DFT results

rev-vdW-DF2 run on dissociation of adsorbed NH3 into adsorbed NH2 and H on N(CH3)2-precovered Mo(110) (4.5 N(CH3)2 per nm²), in-plane cell area 1.12 nm² (remark: this method missed its lab check on clean surfaces' barriers; the layer rearranges into a higher form than its reference, and a lower one may exist; the barrier may be too high, as the path starts above the reactants' lowest state) finished: energy barrier for the surface reaction from the adsorbed initial state = 0.69 eV, ETS − E(separately adsorbed products) = 1.74 eV
PBE0-D3(BJ)//ωB97X-D3(BJ) run on dissociative electron attachment to gas-phase C2H3F forming CH2⁻ and CHF, parent molecule: fluoroethylene (remark: not checked against measurements) finished: thermochemical threshold at 0 K = 6.49 eV
DD-PBE0 run on O-site vacancy in amorphous quaternary In–Ga–Zn–O, In:Ga:Zn = 1:2:1, EF at CBM, ½O2 as reference state, 171-atom structure no. 4 (remark: a learned potential made the glass; not checked against measurements) finished: ΔEf of the most stable configuration among the sites, q = +2 = 2.99 eV, ΔEf of the most stable configuration among the sites, q = 0 = 2.79 eV
r2SCAN with HSE06 band edges run on cubic perovskite O3SrTi, W on the Sr site, under the most favourable growth conditions for the dopant, Δμ_W = 0 eV and Δμ_Sr = -3.9 eV relative to the elemental phases (remark: not checked against measurements) finished: charge-state +4 formation energy (EF at the VB maximum) = -8.87 eV, charge-state +2 formation energy (EF at the VB maximum) = -3.37 eV, defect formation energy at mid-gap = -2.20 eV
PBEsol ΔSCF on r2SCAN geometries run on wurtzite ZnO (space group P63mc), F on O's site next to Li on Zn's site, charge 0, atom: F with 3 Zn at 2.11 to 2.14 Å and 1 Li at 2.12 Å, part of the defect (remark: such values missed their lab check, which had only other elements) finished: F 1s core-level binding energy shift relative to substitutional F on the O site in charge state +1 = -0.47 eV
rev-vdW-DF2 run on the reaction SiHF2* → SiHF* + F* on Ni/Si-terminated NiSi(111) (remark: not checked against measurements) finished: reaction energy with each species adsorbed separately = -0.39 eV
PBEsol on r2SCAN+rVV10 geometries run on perovskite SrTiO3 with 2 Er for Ti and 1 O vacancy in 4 formula units, lowest arrangement found, stress-free, space group Pm, pseudocubic axes a ≤ b ≤ c (remark: not checked against measurements) finished: mean Born effective charge Z*aa of Sr = 2.29 e, avg. Sr Born effective charge (BEC, bb component) = 2.58 e, mean Sr Born charge Z* parallel to the c axis = 2.58 e, mean Born effective charge Z*aa of Ti = 5.33 e, avg. Ti Born effective charge (BEC, bb component) = 5.36 e, mean Ti Born charge Z* parallel to the c axis = 3.43 e
HSE06-D3//r2SCAN+rVV10 run on Hf(NEt2)4 adsorbed on amorphous Al2O3 with 7.2 OH per nm², molecular adsorption, coverage 0.45 nm⁻² (remark: not checked against measurements; one small patch, and a learned potential made the glass; the surface is metastable, as it has a lower form; at best metastable, as a reacted form is lower in r2SCAN+rVV10) finished: E_ads (negative for stable adsorption) = -1.51 eV
transition-state theory with Eckart tunneling on ωB97M-V//ωB97X-D3(BJ) run on gas-phase reaction Si(CH3)3(OCH3) + cyclo[OSiH2OSiH2] → Si(CH3)3(OSiH2OSiH2OCH3), second reactant: a molecular model of a siloxane ring of two Si; surface modeled: silica (remark: not checked against measurements) finished: log₁₀ reaction probability per collision (100 °C, high-pressure limit) = -10.4, log₁₀ reaction probability per collision (200 °C, high-pressure limit) = -9.7, log₁₀ reaction probability per collision (300 °C, high-pressure limit) = -9.1, log₁₀ reaction probability per collision (400 °C, high-pressure limit) = -8.7
rev-vdW-DF2 run on the reaction Ru(acac)3* + O* → Ru(CH3C(O)CHC(CH2)O)(acac)2* + OH* on Ru(10-15), acac: acetylacetonate (remark: this method missed its lab check) finished: reaction barrier referenced to the separately adsorbed reactants = 1.20 eV
ωB97M-V without VV10//ωB97X-D3(BJ) run on gaseous ZnHCl, name: chlorohydridozinc finished: permanent electric dipole moment = 1.82 D
RPBE run on interstitial B at the coincidence interface of Al-terminated θ-CuAl2(001) with TiN(001), areal solute density 1/0.72 nm⁻², commensurate 1:4 surface cells, θ = 0°, ε(TiN) = 0.3%, 0.3% (remark: the same calculation in r2SCAN missed its lab check; an idealized interface, with no sites tried inside the TiN) finished: change in Griffith work of interfacial separation per solute atom (Rice-Wang, negative if embrittling), solute on the TiN fracture surface = 0.78 eV
optB88-vdW//rev-vdW-DF2 run on Pd (space group Fm-3m) (remark: only collinear orders in a small cell were searched) finished: total magnetic moment per formula unit = 0.22 μ_B, largest local moment = 0.22 μ_B
HSE06 on r2SCAN geometries run on GaN (space group F-43m), coherent twin boundary on (111), a rotation twin, repeated every 34 Å (remark: not checked against measurements; a shift away from the gap comes only from the repetition) finished: theoretical bandgap narrowing = -0.006 eV, ΔEv relative to the perfect crystal = 0.007 eV, CBM shift relative to the perfect crystal = 0.013 eV
HSE06 (relaxed in HSE06) run on oxygen interstitial (O_i) in amorphous InGaZnO4, at a site where it rests at charge 0 as a peroxide ion, with O bonded to Ga at 1.91 Å, Ga at 2.08 Å, and O bonded to Zn at 2.00 Å, In at 2.17 Å, Fermi level at the conduction band minimum, against ½O2 (remark: a learned potential made the glass; not checked against measurements, and a related check on crystals missed; one site in one model) finished: charged-state formation energy (q = 0) = 1.06 eV
HSE06 (partly with r2SCAN force constants) + T-matrix and Boltzmann transport run on monoclinic HfO2 (space group P21/c), Y on Hf's site, charge -1, no free-carrier scattering, averaged over directions (remark: the same calculation in r2SCAN missed its lab check on dopants that give free carriers; the defect's scattering is probably a little low; the host's anharmonic force constants fit less well than usual) finished: defect concentration for a 10% reduction in lattice thermal conductivity at 300 K = 1.8e+20 per cm³
scalar-relativistic r2SCAN run on isolated neutral Nb–Nb diatomic system, unrestricted formalism, lowest electronic state obtained finished: ⟨S²⟩ at 0.7 Å = 0.00, ⟨S²⟩ at 0.8 Å = 0.00, ⟨S²⟩ at 0.9 Å = 0.00, ⟨S²⟩ at 1 Å = 0.00, ⟨S²⟩ at 1.1 Å = 0.00, ⟨S²⟩ at 1.2 Å = 0.00
transition-state theory on r2SCAN+rVV10 (no better than guessing on published processes) run on bare Mo(110) versus amorphous Si3N4 with 4.3 NH2 and 4.3 NH per nm², initial uptake of MoCl5 after the inhibitor pyridine (100 Pa; a full layer wherever it stays), precursor at 10 Pa (remark: this method missed its lab check on sticking probabilities; first steps on ideal surfaces, not a film's selectivity; one patch of a glass that a learned potential made; the limits are for a further step that takes 1 s or no time; the slab has a lower form; this approach missed its lab check on selectivity; uptake on Mo(110) may be too high; uptake on Si3N4 may be too high) finished: lower bound on log10(r_uptake on Mo(110) / r_uptake on Si3N4) at 550 °C = -4.1, upper limit of log10(R_Mo(110)/R_Si3N4) for uptake at 550 °C = 0.5
rev-vdW-DF2 run on Me-amd adsorbed on Ru/Si-terminated CsCl-type RuSi(110), Me-amd: N,N'-dimethylacetamidinate (remark: this method missed its lab check) finished: formation energy (gas-phase references: CH4, NH3, H2) = 3.12 eV
transition-state theory on r2SCAN+rVV10 run on OH-terminated amorphous SiO2 (4.1 OH nm⁻²), MoOCl4 adsorbed on a full inhibitor layer of (dimethylamino)trimethylsilane (bound by SiMe3(NMe2) + H* → SiC3H9* + C2H7N; 2.8 per nm²), less one molecule per cell,, 1.45 nm² supercell, gas pressure 10 Pa (remark: not checked against measurements; one patch of a glass that a learned potential made; the slab has a lower form; with estimated vibrations) finished: log10 θ_mol,eq (fractional, non-reactive) at 400 °C = -8.9
HSE06 hybrid DFT run on HfZrO4 (space group P-1), Si on O's site, an ordered alloy, on the 2i site with 1 Hf + 2 Zr + 1 O neighbours at a mean 2.20 Å finished: minimum Si–O interatomic distance in charge state 0 = 1.76 angstrom, Si displacement from the ideal lattice site, charge state 0 = 1.30 angstrom, minimum Si–Zr interatomic distance in charge state -2 = 2.41 angstrom, Si displacement from the ideal lattice site, charge state -2 = 1.08 angstrom
HSE06 hybrid DFT run on CN4Si2 (space group Aea2), Al interstitial defect, μi = μi(pure element) for every species (remark: a lower state may be missing; not checked against measurements) finished: defect formation energy at mid-gap = 2.32 eV, equilibrium charge state for a mid-gap Fermi level = 0.00 e, charge-state +3 formation energy (EF at the VB maximum) = -4.47 eV, charge-state +1 formation energy (EF at the VB maximum) = -0.37 eV, charge-state 0 formation energy (EF at the VB maximum) = 2.32 eV, charge-state -1 formation energy (EF at the VB maximum) = 5.54 eV
HSE06 hybrid DFT run on Si, substitutional Pd atom, charge +1, spin 1/2, about C3v symmetry, nucleus: Si with 4 Si at 2.34 to 2.35 Å, 2.34 Å from the atom with the most spin, mean of 3 alike finished: net unpaired spin inside the atomic Voronoi polyhedron = 0.019 electrons, net p-electron spin within the atom's projector augmented-wave sphere = 0.001 electrons, d-orbital spin population in the atom's PAW sphere = 0.004 electrons
B2GP-PLYP-D3(BJ)//ωB97X-D3(BJ) run on dissociative attachment of a free electron to an isolated PbH molecule to form Pb⁻ and H (remark: not checked against measurements) finished: thermochemical threshold at 0 K = 1.43 eV
r2SCAN + SOC run on Ge2IrY (space group Immm), relaxed using the r2SCAN functional, a the shortest axis and c the longest finished: ρλ along the a axis at constant λ = 13.3 ×10⁻¹⁶ Ω m², product of bulk resistivity and electron mean free path for current along b, with constant mean free path = 61.5 ×10⁻¹⁶ Ω m², resistivity–mean free path product for transport along c, constant-λ approximation = 49.8 ×10⁻¹⁶ Ω m², resistivity times electron mean free path (same λ for all states, from the directional mean of the conductivity) = 27.0 ×10⁻¹⁶ Ω m²
DD-PBE0 on HSE06 geometries run on β-N4Si3, Pt on the Si site, charge -1, spin 1/2, about C1 symmetry, nucleus: Pt with 4 N at 1.97 to 2.12 Å, part of the defect and with the most spin finished: net unpaired spin inside the atomic Voronoi polyhedron = 0.545 electrons
r2SCAN molecular dynamics run on bare Pt(111), one impact of a neutral 4 eV Xe atom, incident at 45° from the normal, on a line that passes 1.30 Å from Pt at the top and 0.93 Å from Pt at the top, slab at 0 K, depths below the host's highest atom, negative above it (remark: one trajectory, not a mean) finished: net potential-energy increase ΔEp after 1.3 fs = -0.06 eV, net potential-energy increase ΔEp after 27.2 fs = -0.09 eV, net potential-energy increase ΔEp after 53.7 fs = -0.13 eV, net potential-energy increase ΔEp after 80.1 fs = -0.07 eV, net potential-energy increase ΔEp after 107.1 fs = 0.30 eV, net potential-energy increase ΔEp after 136.2 fs = 1.10 eV
LAK on r2SCAN geometries run on amorphous oxide with a metal composition of In:Ga:Zn = 3:1:2, O atom (neighbours Zn at 1.99 Å (which has 4 O), In at 2.14 Å (5 O), In at 2.30 Å (5 O), In at 2.39 Å (4 O); 2.97 Å from the defect) at an O vacancy (charge 0; the missing O was bonded to 3 In and 1 Zn; nearest metals Zn at 1.5 Å, In at 2.0 Å, In at 2.4 Å, In at 2.7 Å and In at 3.4 Å) (remark: such values missed their lab check; a learned potential made the glass; includes a lasting rearrangement of the glass) finished: ¹⁷O quadrupolar coupling constant C_Q = -0.29 MHz, quadrupolar asymmetry parameter ηQ = 0.82
DFT (PBEsol) run on Ge diffusion in bulk fcc Al (remark: the same calculation in r2SCAN missed its lab check) finished: substitutional Ge energy relative to the most stable Ge site there = 0.00 eV, excess energy of the Ge_Al–V_Al defect complex over the most favorable Ge state there = 0.65 eV
optB88-vdW//rev-vdW-DF2 run on PV3 (space group P42/n) (remark: not checked against measurements) finished: formation enthalpy at 298 K including harmonic vibrational contributions, with solid V and black phosphorus as reference states = -0.630 eV/atom
r2SCAN+rVV10 run on polar Pca2₁ phase of HfO2 with 12.5 cat.% Al and compensating vacancies on 3.12% of O sites, the Al filling adjacent cation planes perpendicular to b in turn, zero stress, Hf28Al4O62 supercell, single domain, axis 1 ∥ long axis, axis 3 ∥ P (fluorite reference) finished: clamped-ion contribution to the piezoelectric constant e33 = 0.49 C m⁻², relaxed-ion minus clamped-ion piezoelectric constant e33 = -1.95 C m⁻², clamped-ion elastic constant C33 = 439 GPa
DFT-LDA run on wurtzite GaN with Mg on 8.33% of the cation sites and Hf on 8.33% of the cation sites, stress-free, one quasi-random Ga40Mg4Hf4N48 cell, single domain (remark: not checked against measurements) finished: e33 = 1.30 C m⁻², e31 = -0.53 C m⁻², e15 = -0.31 C m⁻², piezoelectric modulus e31,f of a laterally clamped film = -0.97 C m⁻²